rev-vdW-DF2 predicts that the reaction RuCp2* + O* → Ru(cyclo[CCHCHCHCH])(Cp)* + OH* on Ru(0001) (remark: this method missed its lab check) has a transition-state energy relative to the separately adsorbed reactants of 0.83 eV.
r2SCAN+rVV10//rev-vdW-DF2 gives the reaction CH2CHCHCH2* + O* → CH2CHCHCH* + OH* on the Rh(111) surface (remark: the same calculation in rev-vdW-DF2 missed its lab check; the slab's lower magnetic state isn't used) a transition-state energy relative to the separately adsorbed reactants of 1.45 eV.
RPBE//rev-vdW-DF2 gives the reaction CH3CH2OH* + O* → CH3CH2O* + OH* on the W(110) surface (remark: a lower minimum lies just before the saddle) a transition-state energy relative to the separately adsorbed reactants of 0.47 eV.
RPBE//rev-vdW-DF2 predicts that the reaction Mo(PhMe)2* + O* → Mo(PhMe)* + cyclo[C(CH3)(O)CHCHCHCHCH]* on Mo(110) (remark: the path may rise further; only an estimate, as no saddle converged) has a transition-state energy relative to the separately adsorbed reactants of 1.05 eV.
RPBE//rev-vdW-DF2 predicts that CuH* + H* → Cu* + H2* on Cu(111) has a transition-state energy relative to the separately adsorbed reactants of 0.72 eV.
rev-vdW-DF2 predicts that the reaction Ir(MeCp)(chd)* + O* → Ir(cyclo[C(CH2)CHCHCHCH])(chd)* + OH* on Ir(111) precovered with 7.4 O per nm² (1.61 nm² cell, chd: 1,3-cyclohexadiene) (remark: this method missed its lab check on clean surfaces' barriers; an adsorbed state may be short-lived) has a transition-state energy relative to the separately adsorbed reactants of 1.13 eV.
rev-vdW-DF2 predicts that the elementary step RhCl(CO)2* + AlCl2* → Rh(CO)2* + AlCl3* on Al/Rh-terminated RhAl(110) (remark: this method missed its lab check; close to its periodic image, so may depend on the cell's size; the saddle is only one stage's, and another may be higher; DFT didn't follow the whole path; the top lies below the separated reactants or products) has a transition-state energy relative to the separately adsorbed reactants of -0.06 eV.
optB88-vdW//rev-vdW-DF2 gives the reaction Ti(CH3CH(CH3)O)4(NH2)* + H* → Ti(CH3CH(CH3)O)3(NH2)* + CH3CH(CH3)OH* on N/Ti-terminated TiN(100) (remark: the same calculation in rev-vdW-DF2 missed its lab check; the saddle is only one stage's, and another may be higher; the barrier may be too low, as DFT didn't follow the whole path; DFT didn't follow the whole path) a transition-state energy relative to the separately adsorbed reactants of 1.54 eV.
RPBE//rev-vdW-DF2 predicts that the reaction Al(CH3)3* + Ti(CH3)Cl3* → Al(CH3)3Cl* + Ti(CH3)Cl2* on Al-terminated γ-TiAl(110) (remark: close to its periodic image, so may depend on the cell's size; only an estimate, as no saddle converged; further bonds break past the saddle) has a transition-state energy relative to the separately adsorbed reactants of 1.67 eV.
RPBE//rev-vdW-DF2 predicts that the surface reaction MoCl4* + H* → MoCl3* + HCl* on the Si-terminated Mo3Si(110) surface (remark: the saddle is only one stage's, and another may be higher; DFT didn't follow the whole path) has a transition-state energy relative to the separately adsorbed reactants of 0.96 eV.
optB88-vdW//rev-vdW-DF2 gives the Langmuir–Hinshelwood reaction NH3* + O* → NH2* + OH* on the Si termination of IrSi(011) (axis convention b < a < c) (remark: the same calculation in rev-vdW-DF2 missed its lab check; a lower minimum lies just before the saddle; the saddle is mainly another motion than the bond's breaking; the top lies below the separated reactants or products) a transition-state energy relative to the separately adsorbed reactants of -0.32 eV.
RPBE//rev-vdW-DF2 gives the reaction Rh(acac)(CO)2* + H* → Rh(CO)2* + Hacac* on Si-terminated MnP-type RhSi(011) (axes b < a < c) (Hacac: acetylacetone (enol), acac: acetylacetonate) (remark: only an estimate, as no saddle converged) a transition-state energy relative to the separately adsorbed reactants of 0.69 eV.
RPBE//rev-vdW-DF2 predicts that the Langmuir–Hinshelwood step NH* + O* → OH* + N* on Al-terminated Al3Ta(110) has a transition-state energy relative to the separately adsorbed reactants of 1.12 eV.
r2SCAN+rVV10//rev-vdW-DF2 gives the surface reaction NH3_ads + O_ads → NH2_ads + OH_ads on Si-terminated tetragonal MoSi2(112) (remark: the same calculation in rev-vdW-DF2 missed its lab check; the surface itself rearranges; the barrier may be too low, as DFT didn't follow the whole path; a lower minimum lies just before the saddle) a transition-state energy relative to the separately adsorbed reactants of 0.20 eV.
RPBE//rev-vdW-DF2 predicts that the reaction TaNI2* + H* → TaNI* + HI* on N-terminated ε-TaN(10-11) (remark: only an estimate, as no saddle converged) has a transition-state energy relative to the separately adsorbed reactants of 2.41 eV.
RPBE//rev-vdW-DF2 predicts that the elementary step N(CH3)2* + N2H4* → HN(CH3)2* + NH2NH* on Hf/N-terminated HfN(100) (remark: the program warned about an electronic state; a lower minimum lies just before the saddle; the top lies below the separated reactants or products) has a transition-state energy relative to the separately adsorbed reactants of -0.13 eV.
optB88-vdW//rev-vdW-DF2 gives the reaction PtCl2* + H* → PtCl* + HCl* on Si-terminated PtSi(011) (axes b < a < c) (remark: the same calculation in rev-vdW-DF2 missed its lab check; the saddle is only one stage's, and another may be higher; DFT didn't follow the whole path) a transition-state energy relative to the separately adsorbed reactants of 1.49 eV.
rev-vdW-DF2 predicts that the reaction Ni(tmeda)Cl* + AlH(CH3)2Cl* → Ni(tmeda)(CH3)Cl* + AlH(CH3)Cl* on Al/Ni-terminated NiAl(110) (tmeda: tetramethylethylenediamine) (remark: this method missed its lab check; only an estimate, as no saddle converged; further bonds break past the saddle) has a transition-state energy relative to the separately adsorbed reactants of 1.32 eV.
RPBE//rev-vdW-DF2 predicts that the reaction Co(CH3CH(CH2)CH3)(tmeda)Cl* + H* → Co(tmeda)Cl* + CH3CH(CH3)CH3* on Al/Co-terminated CoAl(110) (tmeda: tetramethylethylenediamine) (remark: a bond is so stretched that an adsorbate may be little more than its pieces; may include the slab's own magnetism; the barrier may be far too high, as the path may not begin at the reactant's lowest pose; the path may not begin at the reactant's pose; further bonds break past the saddle) has a transition-state energy relative to the separately adsorbed reactants of 0.78 eV.
r2SCAN+rVV10//rev-vdW-DF2 gives the reaction Ni(EtCp)2* + H* → Ni(EtCp)* + EtCpH* on Ni/Si-terminated NiSi(111) (EtCpH: 1-ethylcyclopentadiene) (remark: the same calculation in rev-vdW-DF2 missed its lab check; the path may rise further; only an estimate, as no saddle converged) a transition-state energy relative to the separately adsorbed reactants of 1.85 eV.
RPBE//rev-vdW-DF2 predicts that the reaction CH3CH(CH2)NC* + O* → CH3C(CH2)NC* + OH* on the Ni(111) surface has a transition-state energy relative to the separately adsorbed reactants of 0.97 eV.
r2SCAN+rVV10//rev-vdW-DF2 predicts that the reaction Ni(tmeda)Cl2* + Si* → Ni(tmeda)Cl* + SiCl* on Ni-terminated δ-Ni2Si(100) (axes b < a < c) (tmeda: tetramethylethylenediamine) (remark: the same calculation in rev-vdW-DF2 missed its lab check; the surface itself rearranges) has a transition-state energy relative to the separately adsorbed reactants of 0.61 eV.